Computed values

Task: estimate the r2SCAN+rVV10 result for Sn3GeO6 (space group R3).
Answer: cell volume per atom 16.0 Å³ per atom

Task: estimate the r2SCAN+D3(BJ) result for an atomically thin sheet of CdPSe2S (space group C2/m) (thickness of 2 layers).
Answer: cleaving energy 0.29 J/m2

Task: estimate the vdW-DF-C09 result for a Sn_Al center (10-fold site) in Fe3Al4 (space group C2/m) (x_Sn = 8.33%).
Answer: density of electronic states g(E) within roughly 0.4 eV on either side of the Fermi level 0.657 states/eV per atom, spin polarization near E_F -37.24 %, total magnetization of the cell 14.17 μ_B and maximum local spin moment 1.907 μ_B

Q: What does r2SCAN+rVV10 give for an atomically thin sheet of Sn2PtSe6 (space group P-31m) (thickness of 2 layers)?
A: The cleaving energy is 0.29 J/m2.

Task: estimate the PET-OMat-S (machine-learned potential) result for the (100) surface plane of La4Ag3Sn (space group I4/mmm) (thickness t = 5.4 Å).
Answer: specific surface energy 0.64 J/m2

Task: estimate the PBEsol+DMFT result for the (100) surface plane of TiRhCu2 (space group I4/mmm) (thickness t = 5.3 Å).
Answer: calculated band gap E_g 0.00 eV

Q: What does r2SCAN give for the (0001) surface plane of hafnium disilicide (space group P6222) (thickness t = 11.3 Å)?
A: The E_vac − E_F is 3.51 eV.
Experiment gives HfSi2 (Cmcm) a work function of 4.51 eV (298 K).

Task: estimate the PBEsol result for a Zr_i⁰ center in Zr2TiGeO8 (space group I-4) (simulation box of 24 atoms) (remark: doubtful: two programs disagree under PBEsol).
Answer: maximum local spin moment 0.598 μ_B